First-principles data

formation of CH3CHC* and H* from adsorbed CH3CH2C on (010)-oriented ScSi with Sc/Si surface termination (Miller indices for c < a < b) by harmonic transition-state theory on rev-vdW-DF2 (remark: this method missed its lab check on barriers) => log10 k_b (s⁻¹ per site, unit coverages) at 300 °C 5.9
bare Cu(111), reaction [C4H9S]* + Ru(tmm)(CO)3 → [C4H9S]Ru(tmm)(CO)2* + CO (Ru(tmm)(CO)3 = tricarbonyl(trimethylenemethane)ruthenium) at a full inhibitor layer of diethyl sulfide (bound by Et2S → C4H9S* + ½ H2; 2.7 per nm²), 1.48 nm² cell by optB88-vdW//r²SCAN+rVV10 (remark: not checked against measurements; an unconfirmed saddle) => E_TS − E(separated reactants) 1.08 eV, activation energy E_a referenced to the adsorbed state 1.58 eV
Sr-doped polar orthorhombic HfO2 (Pca2₁) with Sr on 3.12% of cation sites and charge-compensating vacancies on 1.56% of O sites, σ = 0, single SQS configuration, Hf31SrO63 by r²SCAN+rVV10 => effective coordination number of strontium 6.3, mean bond length of strontium atoms 2.435 angstrom, effective coordination number of hafnium 6.7, mean bond length of hafnium atoms 2.128 angstrom, effective coordination number of oxygen 3.4, mean bond length of oxygen atoms 2.129 angstrom
bare (001) surface of C54-TiSi2, surface Ti atom (bonded to 5 Si, and to O of the adsorbate; level with the adsorbate-free surface's top heavy atom) beside reacted O2 (split into 2 × O (on Si and Ti)), coverage 0.64 × 10¹⁴ cm⁻² by RPBE ΔSCF on r²SCAN+rVV10 geometries (remark: its lab check passed, but had no case like this; the thin slab distorts; the surface is metastable, as it has a lower form; other products may be lower) => ΔE_B(Ti 2p3/2) relative to the substrate line 0.94 eV
WCl6 adsorbed on bare α-Al2O3(0001), coverage 0.73 per nm², intact by r²SCAN+rVV10 (remark: not checked against measurements; at best metastable, as a reacted form is lower in r2SCAN+rVV10) => E_ad (negative values indicate attraction to the surface) -1.03 eV
low-density amorphous InGaZnO4 (4.75 g/cm³), In atom (bonded to 4 O; 3.99 Å from the defect) at interstitial H (charge -1; as H on metal; nearest metals Zn at 1.7 Å, In at 2.1 Å, Zn at 2.9 Å, In at 2.9 Å and Ga at 3.3 Å) by LAK on r²SCAN geometries (remark: such values missed their lab check, which had only other elements; a learned potential made the glass; usually not the lowest form at this charge; the sign means little, as η is near 1) => ¹¹⁵In NMR quadrupolar coupling parameter C_Q 133 MHz
Br-doped SnO2 (P42/mnm, 2.08% of O sites substituted, 1.1×10²¹ cm⁻³), periodic array of neutral dopants, at the undoped r2SCAN lattice, site symmetry m, no spin-orbit coupling by TASK on r²SCAN geometries (remark: not checked against measurements; another form is close in energy, and other methods may prefer it) => carrier group velocity at the Fermi surface divided by that of the pristine host band, corrected for the array's zone folding 1, unfolded-band spectral weight at k_F 95 %, projection of the band onto Br atoms at the Fermi surface 1.8 %, wavefunction weight of the undoped band on the replaced atom at k_F 0.9 %
diamond cubic Si (Fd-3m), interstitial Mo, in its lowest form at each charge by HSE06 => relaxation volume for q = +1, E_F at the VBM 5.0 Å3, relaxation volume of the defect with charge +1, electron chemical potential at the CBM 2.2 Å3, rate of change of the formation energy with equibiaxial tensile strain in (001), charge +1, Fermi level at the top of the valence band -39 meV/%, minimum ∂E_form/∂ε over orientations, uniaxial tension along [110] with lateral relaxation, charge state +1, Fermi level at E_v -19 meV/%, maximum strain derivative of the defect formation energy over orientations, uniaxial tension along [110], charge state +1, Fermi level at the VBM -17 meV/%
amorphous Ga-Zn oxide (Ga:Zn = 5:1), O atom (bonded to 4 Ga; to 3 Ga without the defect; 3.41 Å from the defect) at an O vacancy holding one H (charge -1; as H on metal; the missing O was bonded to 3 Ga; nearest metals Ga at 1.5 Å, Ga at 1.7 Å, Ga at 1.9 Å, Ga at 3.3 Å and Ga at 3.5 Å) by HSE06 on r²SCAN geometries (remark: such values missed their lab check; a learned potential made the glass; metals trap two of the electrons, and in HSE06 such forms are almost never as stable as charge +1) => ¹⁷O C_Q -1.80 MHz
amorphous Ga2O3, Ga atom (bonded to 5 O; to 4 O without the defect; 3.20 Å from the defect) at an O vacancy holding one H (charge +1; as H on metal; the missing O was bonded to 3 Ga; nearest metals Ga at 1.7 Å, Ga at 1.9 Å, Ga at 2.1 Å, Ga at 3.3 Å and Ga at 3.4 Å) by r²SCAN (remark: such values missed their lab check; a learned potential made the glass) => ⁷¹Ga quadrupole coupling constant (C_Q) -6.1 MHz, EFG tensor asymmetry 0.65
4H-carborundum, cadmium dopant on a silicon site, 4H phase, 1×10²⁰ cm⁻³ defects on Si h sites, charge state -2, at 300 K, within the RTA, without free-carrier scattering by HSE06 (partly with r²SCAN force constants) + T-matrix and Boltzmann transport (remark: the same calculation in r2SCAN missed its lab check on dopants that give free carriers; the defect's scattering is probably a little low; from a small supercell, whose images affect the defect strongly) => frequency below which phonons carry 50% of the heat 2.6 THz, phonon mean-free-path threshold below which 50% of heat conduction occurs 1000 nm
amorphous ternary oxide containing indium and zinc in a mole ratio of 1 to 3, In atom (neighbours O at 2.05, 2.06 and 2.11 Å; nearest metal Zn at 3.16 Å; 1.77 Å from the defect) with the most spin in its sphere at an O vacancy (charge +1; the missing O was bonded to 2 In and 2 Zn; nearest metals In at 1.8 Å, In at 2.3 Å, Zn at 2.5 Å, Zn at 2.9 Å and Zn at 2.9 Å) by LAK on r²SCAN geometries (remark: not checked against measurements; a learned potential made the glass; it may ionize in a larger cell; the isotropic part lacks core polarization; this form is never the stable one in HSE06) => isotropic hyperfine constant A_iso of ¹¹⁵In 2799 MHz, smallest-magnitude eigenvalue of the In-115 hyperfine matrix 2721 MHz, second-strongest principal hyperfine coupling to the indium-115 nucleus 2724 MHz, largest-magnitude principal value of the ¹¹⁵In hyperfine tensor 2953 MHz